Calculated properties

Q: What does HSE06+D3 give for Sb2OSeS in P-1?
A: The calculated band gap is 1.58 eV.